SrV2(AsO4)2F2 (P1) | r2SCAN+U | magnetic moment per atom 0.0 μB per atom
cubic MgRbF<sub>3</sub> | rev-vdW-DF2 | magnetic moment per atom 0.0 μB per atom
MgTeO<sub>4</sub> (#13) | r2SCAN+rVV10 | magnetic moment per atom 0.0 μB per atom
Ga<sub>3</sub>Co<sub>4</sub>V (#139) | DFT-r2SCAN (remark: the magnetic order is undecided) | magnetic moment per atom 0.0 μB per atom
Si<sub>2</sub>Se (#63) | r2SCAN+D4 | magnetic moment per atom 0.0 μB per atom
SrSi<sub>2</sub>B<sub>2</sub>O<sub>8</sub> (#62) | DFT-r2SCAN | magnetic moment per atom 0.0 μB per atom
aragonite-type LaBO<sub>3</sub> | DFT-HSE06 | magnetic moment per atom 0.0 μB per atom
SrBiFeTiO6 (R3) | r2SCAN+U | magnetic moment per atom 0.0 μB per atom
In7GaP8 (F-43m) | r2SCAN+rVV10 | magnetic moment per atom 0.0 μB per atom
Gd3WO6(BO3) (P63) | DFT-r2SCAN (remark: the magnetic order is undecided) | magnetic moment per atom 0.5 μB per atom
Rb<sub>2</sub>P<sub>2</sub>S<sub>6</sub> (#71) | r2SCAN+rVV10 | magnetic moment per atom 0.0 μB per atom
BaCuSi2O6 (I4/mmm) | DFT-r2SCAN | magnetic moment per atom 0.0 μB per atom
KSi (#142) | DFT-r2SCAN | magnetic moment per atom 0.0 μB per atom
FeMn<sub>3</sub>Si<sub>4</sub> (#146) | DFT-r2SCAN | magnetic moment per atom 0.9 μB per atom
MgBaO<sub>2</sub> (#152) | DFT-r2SCAN | magnetic moment per atom 0.0 μB per atom
SrGaO<sub>4</sub>B (#37) | DFT-r2SCAN | magnetic moment per atom 0.0 μB per atom
ScNbO4 (Cmcm) | DFT-r2SCAN | magnetic moment per atom 0.0 μB per atom
HgCu<sub>2</sub>SiSe<sub>4</sub> (#121) | r2SCAN+rVV10 | magnetic moment per atom 0.0 μB per atom
GaSiS<sub>3</sub> (#162) | r2SCAN+rVV10 | magnetic moment per atom 0.0 μB per atom
ordered Mg<sub>0.75</sub>Hg<sub>0.25</sub>O (#31) | DFT-r2SCAN | magnetic moment per atom 0.0 μB per atom
NbAsO<sub>5</sub> (#15) | r2SCAN+rVV10 | magnetic moment per atom 0.0 μB per atom
Be2Pb2AsP3 (C2) | r2SCAN+rVV10 | magnetic moment per atom 0.0 μB per atom
Ta<sub>2</sub>Ca<sub>4</sub>O<sub>9</sub> (#165) | r2SCANh | magnetic moment per atom 0.0 μB per atom
KBa2O (Cmme) | r2SCAN+rVV10 | magnetic moment per atom 0.0 μB per atom